{"formula": "w-aluminum nitride", "case": "Y_Al-N_i associate, charge +1, spin 1, about C1 symmetry, nucleus: Al with 4 N at 1.81 to 1.86 Å, 1.81 Å from the atom with the most spin", "xc": "DD-PBE0 on HSE06 geometries", "remark": "the isotropic part lacks core polarization", "isotropic ²⁷Al HFCC [MHz]": 9.70, "b(²⁷Al) = (A_∥ − A_iso)/2 [MHz]": 3.99}
{"formula": "sapphire (aluminium oxide)", "case": "C_O-F_O associate, charge 0, spin 1/2, about C1 symmetry, nucleus: Al with 4 O at 1.79 to 1.98 Å and 1 C at 1.93 Å, 1.93 Å from the atom with the most spin", "xc": "r²SCAN on HSE06 geometries", "remark": "the isotropic part lacks core polarization", "isotropic ²⁷Al HFCC [MHz]": 29.1, "b(²⁷Al) = (A_∥ − A_iso)/2 [MHz]": 4.50}